UNi<sub>4</sub>As<sub>2</sub> (#136) | r²SCAN | density: 10.53 g/cm³ | energy above competing phases: 7 meV/atom | cohesive energy: 4.76 eV/atom | states at Fermi level: 0.74 per eV per atom
HfZrTiSi<sub>4</sub>SbSe (#25) | r²SCAN | density: 6.43 g/cm³ | energy above competing phases: 73 meV/atom | cohesive energy: 5.20 eV/atom | states at Fermi level: 0.28 per eV per atom
Sn<sub>3</sub>O<sub>4</sub> (#14) | r2SCAN+rVV10 | density: 6.17 g/cm³ | energy above competing phases: 25 meV/atom | cohesive energy: 4.76 eV/atom
Ag<sub>3</sub>HgRu<sub>4</sub>O<sub>12</sub> (#12) | r²SCAN | density: 7.11 g/cm³ | cohesive energy: 4.22 eV/atom | states at Fermi level: 0.417 per eV per atom
AlAs (P63) | r2SCAN+rVV10 | density: 3.66 g/cm³ | energy above competing phases: 43 meV/atom | cohesive energy: 3.97 eV/atom; vs lab value: AlAs (F-43m): cohesive energy 3.78 eV per atom (bulk 3D crystal); AlAs (zincblende, F-43m): density 3.76 g/cm³
TaNi<sub>4</sub>RhTe<sub>2</sub> (#139) | r²SCAN | density: 9.15 g/cm³ | cohesive energy: 4.94 eV/atom | states at Fermi level: 0.402 per eV per atom
SrUO4 (Pbcm) | r²SCAN | density: 7.22 g/cm³ | energy above competing phases: 19 meV/atom | cohesive energy: 6.54 eV/atom
Ca<sub>2</sub>CuAl<sub>2</sub>Si<sub>3</sub> (#156) | GGA-PBEsol | density: 2.89 g/cm³ | energy above competing phases: 84 meV/atom | states at Fermi level: 0.35 per eV per atom